DFT results

With DFT-r2SCAN, we obtain for UHfTa$_{2}$C$_{4}$ in No. 166 a ΔE$_{f}$ of -0.77 eV/atom.

With r2SCAN+rVV10, we obtain for Sr2ZnBi2 in Pmmn a ΔE$_{f}$ of -0.85 eV/atom.

With DFT-r2SCAN, we obtain for Ag2WS4 in P-42c a ΔE$_{f}$ of -0.37 eV/atom.

Calculations on PdPtAu in P4mm with DFT-PBE yield a ΔE$_{f}$ of -0.04 eV/atom.

Calculations on TlBi$_{2}$O$_{4}$Cl in No. 123 with DFT-HSE06 yield a ΔE$_{f}$ of -1.00 eV/atom.

With r2SCAN+U, we obtain for CsFeF$_{3}$ in No. 140 a ΔE$_{f}$ of -2.75 eV/atom.

With r2SCAN+U, we obtain for Ca$_{2}$Hg$_{2}$FeO$_{5}$ in No. 160 a ΔE$_{f}$ of -1.93 eV/atom.

Calculations on HfFe$_{6}$Al$_{6}$ in No. 12 with DFT-r2SCAN yield a ΔE$_{f}$ of -0.32 eV/atom.

Calculations on Rb2MnTiCl6 in C2/m with r2SCAN+U+rVV10 yield a ΔE$_{f}$ of -2.00 eV/atom.

Calculations on AcTeBr in No. 129 with r2SCAN+D4 yield a ΔE$_{f}$ of -2.13 eV/atom.

With DFT-r2SCAN, we obtain for CsK$_{2}$LiSe$_{4}$ in No. 68 a ΔE$_{f}$ of -1.08 eV/atom.

With DFT-r2SCAN, we obtain for Fe$_{6}$NiPd in No. 166 a ΔE$_{f}$ of -0.01 eV/atom.